Calculations on gaseous SnF3(NH2) (name: amidotrifluorotin) with G0W0@ωB97X-D3(BJ)//ωB97X-D3(BJ) (remark: not checked against measurements) yield a binding energy of occupied level 2 (counted from the highest, with levels of like energy grouped) of 14.7 eV, a binding energy of occupied level 3 (counted from the highest, with levels of like energy grouped) of 15.0 eV, a binding energy of occupied level 4 (counted from the highest, with levels of like energy grouped) of 15.2 eV, a binding energy of occupied level 5 (counted from the highest, with levels of like energy grouped) of 16.2 eV, a binding energy of occupied level 6 (counted from the highest, with levels of like energy grouped) of 16.2 eV and a binding energy of occupied level 7 (counted from the highest, with levels of like energy grouped) of 18.1 eV. With G0W0@ωB97X-D3(BJ)//ωB97X-D3(BJ), we obtain for gaseous SnCl2(OH2) (name: aquadichlorotin) (remark: not checked against measurements) a binding energy of occupied level 2 (counted from the highest, with levels of like energy grouped) of 11.0 eV, a binding energy of occupied level 3 (counted from the highest, with levels of like energy grouped) of 11.4 eV, a binding energy of occupied level 4 (counted from the highest, with levels of like energy grouped) of 11.6 eV, a binding energy of occupied level 5 (counted from the highest, with levels of like energy grouped) of 11.9 eV, a binding energy of occupied level 6 (counted from the highest, with levels of like energy grouped) of 12.5 eV and a binding energy of occupied level 7 (counted from the highest, with levels of like energy grouped) of 14.0 eV.